Simulation summary

| Crystal | Symmetry | Theory | Remark | Formation energy from the elements [eV/atom] |
|---|---|---|---|---|
| monoclinic PtSeTe | P2₁/m, no. 11 | AM05 | doubtful: it includes the strain energy of another functional's geometry | -0.27 |